formula & symmetry & case & functional & remark & result \\
\hline
Hf$_{3}$Se$_{9}$TeV$_{2}$ & #156 & Bi substitutional on vanadium (next to 6 Se), substitution level 1/6 & rVV10 & - & density of electronic states g(E) within roughly 0.4 eV on either side of the Fermi level 0.397 states/eV per atom; spin polarisation of the electronic states near the Fermi level 58.76 %; total spin magnetic moment of the cell 4.504 μB; maximum local spin moment 1.344 μB \\
BaAuZnIn & R3m & - & PBEsol & without LO-TO splitting & ω$_{max}$(Γ) 165 cm^-1 \\
Al$_{3}$Fe$_{2}$Ir & #123 & (110) surface, 6.2 Å thick layer & HSE06 & doubtful & work function Φ 4.78 eV \\
AuCrF$_{6}$ & #148 & Ni substitutional on Cr, substitution level 1/4 & PBEsol & - & total spin magnetic moment of the cell 6.065 μB; maximum local spin moment 1.504 μB \\
HfNbTa & #107 & - & r2SCAN & - & density of electronic states g(E) within roughly 0.2 eV on either side of the Fermi level 1.290 states/eV per atom; average v$_{F}$ 3.868 10⁵ m/s \\
wüstite (iron(II) oxide) & - & - & r2SCAN & - & net magnetic moment μ 2.00 μB per atom \\
Sr2ZnPAs & Cmc21 & (100) surface, 8.4 Å film & HSE06 & - & calculated E$_{gap}$ 1.19 eV \\
Ca$_{12}$O$_{4}$SiSn$_{3}$ & #229 & - & PBEsol & - & reflectivity at 589 nm 41.92 %; refractive index at 589 nm 3.788; k (589 nm) 1.779; refractive index at 193 nm 1.252; k (193 nm) 1.574 \\